Computed values

Crystal & Space group & Theory & Density of states within about 0.4 eV of the Fermi energy [states/eV per atom] \\
\hline
Ti7IrSi8 & Pm & PBEsol & 0.511 \\